m-zirconia, silicon at the zirconium position (SiZr), charge q = 0, with off-site relaxation of Si; DFT-HSE06; distance r(Si–O) to the 4th nearest O (counting atoms neighbouring Si or its site before relaxation): 1.71 Å; longitudinal spring constant between silicon and its 4th nearest oxygen atom among the neighbors of its relaxed and initial positions: 12.0 eV/Å²; distance r(Si–O) to the 5th nearest O (counting atoms neighbouring Si or its site before relaxation): 2.79 Å; longitudinal spring constant between silicon and its 5th nearest oxygen atom among the neighbors of its relaxed and initial positions: -2.5 eV/Å²; distance r(Si–O) to the 6th nearest O (counting atoms neighbouring Si or its site before relaxation): 2.89 Å; longitudinal spring constant between silicon and its 6th nearest oxygen atom among the neighbors of its relaxed and initial positions: -2.3 eV/Å²
a 2-atom Ti cluster on bare RuAl(110), lowest flat-lying form; DFT-PBEsol; minimum intra-cluster Ti-Ti bond length: 3.39 Å; distance to the nearest surface Ru atom: 2.16 Å; Bader net charge on the supported cluster (positive = electron-deficient): 1.59 e; total Hirshfeld spin moment of the cluster: 0.0 μB; E_adh (vs. isolated cluster at its as-adsorbed geometry, positive if bound): 11.50 eV
Al0.67Sc0.33N in the NaCl (B1) structure containing 4.17% calcium and 4.17% titanium on the metal sites, zero external stress, random alloy modelled by one Al28Sc16Ti2Ca2N48 SQS; HSE06 on r2SCAN+rVV10 geometries (remark: this method missed its lab check); theoretical VBM–CBM gap (counting any defect levels): 2.0 eV
gaseous Ti(tBu)(OMe)3, name: (tert-butyl)trimethoxotitanium; G0W0@ωB97X-D3(BJ)//ωB97X-D3(BJ) (remark: not checked against measurements); negative of the energy of occupied level 13 relative to vacuum, counted from the highest, degenerate levels grouped: 15.4 eV; negative of the energy of occupied level 14 relative to vacuum, counted from the highest, degenerate levels grouped: 15.4 eV; negative of the energy of occupied level 15 relative to vacuum, counted from the highest, degenerate levels grouped: 15.6 eV; negative of the energy of occupied level 16 relative to vacuum, counted from the highest, degenerate levels grouped: 17.4 eV; negative of the energy of occupied level 17 relative to vacuum, counted from the highest, degenerate levels grouped: 21.8 eV; negative of the energy of occupied level 18 relative to vacuum, counted from the highest, degenerate levels grouped: 21.9 eV
Si(100)-(2×1), with one H on each dimer atom, then modified (added HCl: 2.5 per nm²), recoil ejection of Cl from the surface, kick along the outward normal to the Cl atom, which has 1 Cl-Si bond to the surface and is outermost, 1.18 nm² cell at 0 K, one trajectory after a recoil of 4.792 eV, the departing fragment being the kicked atoms with any ligands that hung on them, less any that have broken away; r2SCAN molecular dynamics; inward force on the departing fragment at 10.2 fs: 1.92 eV/Å; inward force on the departing fragment at 22.09 fs: 2.48 eV/Å; inward force on the departing fragment at 35.26 fs: 2.61 eV/Å; inward force on the departing fragment at 57.26 fs: 2.69 eV/Å; inward force on the departing fragment at 118.86 fs: 1.75 eV/Å; inward force on the departing fragment at 190.52 fs: 2.09 eV/Å
α-cristobalite SiO2(101) surface with 4.9 single silanol groups/nm², reaction O-Ga(NMe2)2* + NH3 → O-Ga(NH2)(NMe2)* + HNMe2 (co-reactant's ligand exchange; following O-H* + Ga(NMe2)3 → O-Ga(NMe2)2* + HNMe2; the grafted Ga is bonded to one O and one OH of the surface), simulation cell of area 1.63 nm²; HSE06-D3(BJ)//r2SCAN+rVV10 (remark: the saddle covers only a later part of the step); theoretical electronic gap of the thin slab model with its surface states in the TS structure: 4.70 eV
Sb diffusion in the fcc Ir matrix, away from grain boundaries; DFT-PBEsol (remark: the same calculation in r2SCAN missed its lab check); energy of substitutional Sb above the most favourable Sb configuration there: 0.00 eV; relative stability of the Sb_Ir–V_Ir pair (energy above the most stable Sb state there): 1.26 eV
clean Mo(110), ordered monolayer of the phosphonic acid C11H26NO3P (R-PO(OH)2 → RPO3H* + ½ H2, R = 11-aminoundecyl), packing density 4.09 molecules/nm², 2 per supercell; r2SCAN+rVV10 on rev-vdW-DF2 geometries (remark: this kind of calculation missed its lab check; such changes were mostly too negative); work function shift relative to the uncoated surface: -3.02 eV
molybdenum phosphide (P-6m2, No. 187), rhenium diffusion by exchange with a vacancy, substituting for Mo, as a complex with a vacant Mo site; optB86b-vdW on r2SCAN geometries (remark: not checked against measurements); Eb(solute–vacancy), with Eb > 0 for attraction: 0.11 eV
a shorted capacitor of tetragonal (P4mm) BaTiO3 (001) between Pt(001) electrodes, 17 cation planes thick, ending in BaO, fcc Pt strained to fit the film, abrupt single-domain model, with Ca in place of all the outermost cations at its top interface, polarized away from the top interface, reached by spontaneous reversal from the opposite polarity; RPBE on r2SCAN+rVV10 geometries (remark: the same calculation in HSE06 missed its lab check); conduction-band offset from the electrode Fermi level (P away from the interface): 0.81 eV; electron SBH at the interface on the head side of the polarization vector: 1.00 eV; depth of the valence-band maximum below the electrode Fermi level (P away from the interface): 1.10 eV; Schottky barrier for holes ΦBp (P toward the contact): 0.92 eV
hafnium nitride (Fm-3m, No. 225), under [111] uniaxial tensile stress; RPBE; true stress at 1% elongation: 2.99 GPa; true stress at 2.5% elongation: 7.33 GPa; true stress at 5% elongation: 14.2 GPa; true stress at 7.5% elongation: 21.0 GPa; true stress at 10% elongation: 28.0 GPa; true stress at 12.5% elongation: 34.9 GPa
solid Fe(C14H16) (C14H16 has SMILES CC(CCc1ccc[cH-]1)c1ccc[cH-]1), molecular crystal, SG P21/c, 4 f.u./primitive cell; r2SCAN+rVV10//rev-vdW-DF2 (remark: the same calculation in rev-vdW-DF2 missed its lab check on differences between like compounds); static sublimation energy without vibrational contributions: 105.9 kJ mol⁻¹; sublimation enthalpy ΔH_sub at 298 K: 100.2 kJ mol⁻¹
the reaction Al(CH3CH(CH2)CH3)2* + Ni(tmeda)Cl2* → Al(CH3CH(CH2)CH3)2Cl* + Ni(tmeda)Cl* on Al-terminated NiAl(100), tmeda: tetramethylethylenediamine; optB88-vdW//rev-vdW-DF2 (remark: this method puts whole depositions too far uphill); reaction energy for separately adsorbed reactants and products: -0.17 eV
a shorted capacitor of wurtzite AlN (0001) between Pt(111) electrodes, 8 cation planes thick, fcc Pt strained to fit the film, abrupt single-domain model, with 1 N removed and 1 O added for each outermost cation at its top interface, polarized toward the top interface; TASK on r2SCAN+rVV10 geometries (remark: not checked against measurements; an electrode reconstructed; an electrode reconstructed in the reference capacitor); electron barrier shift ΔΦe at the upper interface (nonstoichiometric minus stoichiometric): -3.19 eV
Pca2₁ Hf0.5Zr0.5O2 with Zn on 3.12% and W on 3.12% of the cation sites, zero pressure, single Hf15Zr15ZnWO64 SQS realization, uniform (no nucleation or domain walls) switching via Pbcm with through-plane O displacement past the cations; DFT-PBEsol (remark: not checked against measurements); ΔEsw (switching barrier): 147.5 meV per formula unit; energy of the switched state relative to the initial state, with the dopant sites unchanged: 0.2 meV per formula unit; spontaneous polarisation along c, taken as half the switched charge: 68.4 μC/cm2
aqueous cleavage of the Si-O bond of Si-OH at a corner of the cube Si8O12, whose other corners bear H (a cluster model of SiO2) by acid hydrolysis with H3O⁺, 3 added explicit waters, c(etchant) = 1 mol/L, along the associative path; r2SCAN-D4/SMD//B3LYP-D4 (remark: this method missed its lab check; probably too high, as the hydronium must stay beside the bond); ΔG‡(25 °C, largest rise from reactants or any earlier minimum): 89.3 kJ mol⁻¹; log10 of the per-bond transition state theory rate in s⁻¹ at 25 °C in 1 M etchant: -2.9
gaseous MoO2(NH2)(iPr-amd), name: amido(N,N'-diisopropylacetamidinato)dioxomolybdenum; ωB97M-V//ωB97X-D3(BJ); Mo 4d weight in the excess-electron MO of the relaxed anion: 64 %; O 2p weight in the excess-electron MO of the relaxed anion: 19 %; residual weight of the relaxed anion's extra-electron orbital after projecting out the occupied free-atom shells: 5 %; r_rms (added-electron orbital, anion at its optimized geometry): 1.6 Å
hexagonal La2O3 with a bare (0001) surface, F atom (bonded to 4 La of the surface) of reacted MoF6 (split into F5MoO (with O from the slab, on La) and F (on La)), areal coverage of 0.83 per square nanometer; r2SCAN ΔSCF on r2SCAN+rVV10 geometries (remark: its lab check passed, but had no case like this; other products may be lower; a little less sure, as it converged slowly); F 1s core-level binding energy (CLBE, from the surface's pre-adsorption vacuum level, aligned to one measured peak): 689.20 eV
outward diffusion of F at the Si/Ti-terminated C54-TiSi2(131) surface, axes a < b < c, the most weakly bound atom of an adsorbed layer of 5.4 F atoms/nm² (4 per cell), with the others left on the surface, from its most stable site up to 2.15 Å deep to that on the surface; BEEF-vdW on rescaled rev-vdW-DF2 geometries (remark: not checked against measurements; the saddle leads to a state with a displaced host atom); zero-point-exclusive overall barrier height: 0.08 eV
the aqueous oxidation of the Ge-Ge bond of Ge(GeH3)3-GeH3 (a cluster model of germanium) by H2O2, 3 further explicit waters, etchant at 1 mol/L, one-step oxidation; PBE0-D3(BJ)/SMD//B3LYP-D4 (remark: this method missed its lab check); transition-state Gibbs free energy relative to separated reactants, formation of 2 Ge-O bonds with Ge-Ge and O-O cleavage at 25 °C: 164.4 kJ mol⁻¹
gas-phase dissociative ionization e⁻ + Ti(OMe)3(OSiMe3) → Ti(OMe)3 + OSiMe3⁺ (rearranged) + 2 e⁻; PBE0-D3(BJ)//ωB97X-D3(BJ) (remark: not checked against measurements); thermodynamic threshold energy at 0 K: 10.70 eV
reaction Rh(hfac)(CO)2(g) + NH3(g) → Rh(s) + 2 CF3CHO(g) + HCN(g) + 2 CO(g) + 1/2 H2(g), hfac: hexafluoroacetylacetonate; optB88-vdW//rev-vdW-DF2 (remark: this method missed its lab check, putting depositions too far uphill); reaction energy (electronic): 4.13 eV; reaction free energy at 200 °C with each gas at 1 bar: 0.97 eV; reaction free energy at 300 °C with each gas at 1 bar: 0.40 eV; reaction free energy at 400 °C with each gas at 1 bar: -0.17 eV
a-GaZnO (Ga:Zn = 1:2), Ga atom (bonded to 4 O at 1.83 to 1.87 Å) (the 2nd highest in coupling of 3 such), quenched sample no. 5, free of defects; DFT-r2SCAN (remark: such values missed their lab check; a learned potential made the glass); ⁷¹Ga NMR quadrupolar coupling parameter C_Q: 11.7 MHz; η (EFG): 0.45
hydroxylated m-HfO2(-111) slab with 2.3 singly coordinated and 2.3 bridge-bonded OH groups per nm² of surface, surface Hf atom (bonded to 6 O, and to N of the adsorbate; 1.5 Å below the adsorbate-free surface's top heavy atom) beside the adsorbed product of the step O-H* + SiH2(NEt2)2 → O-SiH2(NEt2)* + HNEt2, areal coverage of 0.76 per square nanometer; r2SCAN ΔSCF on r2SCAN+rVV10 geometries (remark: its lab check passed, but had no case like this; its calibration, in a metal, may not carry over; the product may have lower forms; less sure for a transition metal in a compound); Hf 4f7/2 core-level binding energy (CLBE, from the surface's pre-adsorption vacuum level, aligned to one measured peak): 21.52 eV